First-principles data

freestanding ZrO₂ membrane with (111) faces and 5 cation layers, derived from the polar oIII polymorph (Pca2_1), c-axis polarization, per 46 Å² cell: 2 extra OH⁻ on the positive side, 2 extra H⁺ on the negative side; r2SCAN+rVV10 (remark: not checked against measurements); polar displacement in the film's middle as a share of the bulk's (along the bulk's direction): 200 %; polar displacement of the cations relative to the anions in the film's middle (in-plane magnitude): 0.476 Å; polar displacement of the cations relative to the anions in the film's middle (toward the positive face): 0.331 Å